Simulation summary

compound, system, method, remark, ¹¹⁵In nuclear quadrupole coupling constant (C_Q) [MHz]
amorphous InGaZnO4 (cooled at 270 K/ps), "In atom (bonded to 5 O at 2.04 to 2.24 Å) (the lower in coupling of 2 such), defect-free, quenched sample 3", HSE06 on r2SCAN geometries, "such values missed their lab check, which had only other elements; a learned potential made the glass", -247